First-principles data

O6SSrZr (#149) was studied in DFT-PBEsol, where its arithmetic mean of the Voigt and Reuss shear moduli equals 47.23 GPa, its isotropic Young's modulus in the Voigt–Reuss–Hill (VRH) scheme equals 123.8 GPa, its C11 equals 247.7 GPa, its C12 equals 139.1 GPa and its C13 equals 52.33 GPa. Within PET-MAD-S 1.6 (machine-learned potential), AuLiTe (#186) is found to have an arithmetic mean of the Voigt and Reuss shear moduli of 11.88 GPa, an isotropic Young's modulus in the Voigt–Reuss–Hill (VRH) scheme of 33.15 GPa, a C11 of 75.44 GPa, a C12 of 55.04 GPa, a C13 of 29.65 GPa and a C33 of 95.27 GPa. Within MACE-MPA-0 (machine-learned potential), GaNbO4 (#216) is found to have an arithmetic mean of the Voigt and Reuss shear moduli of 16.21 GPa, an isotropic Young's modulus in the Voigt–Reuss–Hill (VRH) scheme of 45.45 GPa, a C11 of 90.49 GPa, a C12 of 71.00 GPa, a C44 of 22.79 GPa and a VRH Poisson's ratio of 0.402. Ag2GaS4Y (#82) was studied in DFT-PBEsol, where its arithmetic mean of the Voigt and Reuss shear moduli equals 10.74 GPa, its isotropic Young's modulus in the Voigt–Reuss–Hill (VRH) scheme equals 30.53 GPa, its C11 equals 70.25 GPa, its C12 equals 57.87 GPa and its C13 equals 61.13 GPa. Within PET-OMat-S (machine-learned potential), Hf2N2Se (#71) is found to have an arithmetic mean of the Voigt and Reuss shear moduli of 49.51 GPa, an isotropic Young's modulus in the Voigt–Reuss–Hill (VRH) scheme of 130.9 GPa, a ΔE relative to P-3m1 of 25.36 meV/atom, a VRH Poisson's ratio of 0.322, an aggregate compressional wave velocity VP of 4.653 km/s and an aggregate shear-wave velocity VS of 2.384 km/s. Within MACE-MPA-0 (machine-learned potential), La2CdSi (Fm-3m) is found to have an arithmetic mean of the Voigt and Reuss shear moduli of 11.43 GPa, an isotropic Young's modulus in the Voigt–Reuss–Hill (VRH) scheme of 31.75 GPa, a C11 of 53.50 GPa, a C12 of 44.46 GPa, a C44 of 20.87 GPa and a VRH Poisson's ratio of 0.389. PbSc3 (#221) was studied in PET-OMat-S (machine-learned potential), where its arithmetic mean of the Voigt and Reuss shear moduli equals 28.97 GPa, its isotropic Young's modulus in the Voigt–Reuss–Hill (VRH) scheme equals 73.63 GPa, its C11 equals 78.90 GPa, its C12 equals 40.81 GPa, its C44 equals 38.39 GPa and its VRH Poisson's ratio equals 0.271. Within MACE-MPA-0 (machine-learned potential), NbPd2Ti (#123) is found to have an arithmetic mean of the Voigt and Reuss shear moduli of 51.71 GPa, an isotropic Young's modulus in the Voigt–Reuss–Hill (VRH) scheme of 140.8 GPa, a C11 of 196.3 GPa, a C12 of 161.4 GPa, a C13 of 136.0 GPa and a C33 of 276.1 GPa.